Computed values

| crystal | space group | case | method | remark | result |
|---|---|---|---|---|---|
| Sr2BiSbO4BrCl | Pm | - | PBEsol | - | hole effective mass (harmonic mean over directions) 1.423 m_0; excess enthalpy over a mechanical mixture of Pm Sr2Sb2O4BrCl and Pm Sr2Bi2O4BrCl -1.153 meV/atom |
| Ir2 Mg1 Ti2 | P4/mbm | - | BEEF-vdW | doubtful: it includes the strain energy of another functional's geometry | formation energy per atom -0.65 eV per atom |
| Nb2MoVS8 | P-6m2 | - | r2SCAN | - | DOS near EF (about ±0.4 eV) 0.276 states/eV per atom; spin polarization near the Fermi level -37.25 %; maximum site-projected spin moment 1.005 μ_B |
| Cd3STe2 | P3m1 | Bi substituting for S, 1 in 4 | r2SCAN | - | net spin magnetic moment per cell 1 μ_B; maximum site-projected spin moment 0.307 μ_B |
| La1 Pd2 Zr1 | P4/mmm | (110) facet, 9.5 Å thick film | r2SCAN | - | surface formation energy 1.03 J/m^2 |
| Al1 Ir2 Ti1 Y1 | I-4m2 | - | MACE-MPA-0 (machine-learned potential) | - | formation energy per atom -0.89 eV per atom |
| Bi2 I1 Nd1 O4 | P4/mmm | - | PBEsol+SOC | - | magnetization M 0.36 Bohr magnetons per atom |
| RbLiCrO4 | P31c | F substituting for O (5-fold site), 1 in 24 | r2SCAN | - | net spin magnetic moment per cell 1 μ_B; maximum site-projected spin moment 0.831 μ_B |
| C2 Cr1 Ta1 | P4/mmm | (110) facet, 6.5 Å thick film | LDA | doubtful | DOS near EF (about ±0.2 eV) 0.845 states/eV per atom; spin polarization near the Fermi level -1.11 %; maximum site-projected spin moment 1.485 μ_B |
| Pd3 S8 V2 | P-3m1 | - | HSE06+D3 | - | volume 23.4 Å3/atom |
| As1 Ca1 Li1 | Pnma | (001) facet, 15.7 Å thick film | PBEsol | - | calculated E_gap 0.82 eV |
| As3 Sb1 | Fdd2 | - | N12-SX | - | calculated E_gap 0.00 eV |